First-principles data

Within DFT-r2SCAN, substitutional bromine on the oxygen site (Br_O) in tungstia (P2_1/c) (occupying 4e with 2 W neighbours at an average 1.97 Å) is found to have a nearest-neighbour distance d_NN of Br (neighbour: O), charge +5 of 1.85 Å, an off-center distance of the Br dopant, charge state +5 of 1.77 Å, a nearest-neighbour distance d_NN of Br (neighbour: O), charge +3 of 2.05 Å, an off-center distance of the Br dopant, charge state +3 of 1.21 Å, a nearest-neighbour distance d_NN of Br (neighbour: W), charge +1 of 2.47 Å and an off-center distance of the Br dopant, charge state +1 of 0.76 Å.